Computed values

1. h-BN (P63/mmc), N on B's site, at the measured lattice, charge +1, spin 1/2, about D3h symmetry, nucleus: B with 3 N at 1.45 Å, 3.63 Å from the atom with the most spin, mean of 6 alike: DD-PBE0 on HSE06 geometries isotropic ¹¹B hyperfine coupling a 0.02 MHz, axial ¹¹B hyperfine coupling b (A∥ = a + 2b) 0.41 MHz, quadrupole coupling eQVzz/h of ¹¹B 3.73 MHz, net spin on the atom (in its Voronoi cell) 0.001 electrons